formula  symmetry  case  functional  remark  result
NbHf$_{3}$CN$_{2}$  Imm2  under uniaxial strain of +1% in the [001] direction, other dimensions fixed  SOGGA11  -  density of states within about 0.2 eV of the Fermi energy 0.416 states/eV per atom; strain energy E$_{s}$ 1.473 meV per atom; axial stress under uniaxial loading (tensile positive) 4.112 GPa
Pt3Mn4  R3  at 10 GPa  HSE06 hybrid DFT  not the ground state  density of states within about 0.2 eV of the Fermi energy 0.408 states/eV per atom; near-E$_{F}$ spin polarization -29.51 %; largest single-site spin moment (m$_{max}$) 4.269 μ_B